Task: estimate the DFT (r2SCAN) result for Ru on the Al site (Ru$_{Al}$) in 2H-AlN (in the q = +1 charge state).
Answer: distance from Ru to N (the 3 nearest N) 1.95 Å, stretching force constant between Ru and N (the 3 nearest N) 12.7 eV/Å², distance from Ru to N (the 4th nearest N) 2.05 Å and stretching force constant between Ru and N (the 4th nearest N) 8.1 eV/Å²

Task: estimate the DFT (r2SCAN) result for Ru on the Ga site (Ru$_{Ga}$) in wurtzite GaN (space group P6$_3$mc) (in the q = +1 charge state).
Answer: distance from Ru to N (the 3 nearest N) 1.95 Å, stretching force constant between Ru and N (the 3 nearest N) 10.9 eV/Å², distance from Ru to N (the 4th nearest N) 2.00 Å and stretching force constant between Ru and N (the 4th nearest N) 9.6 eV/Å²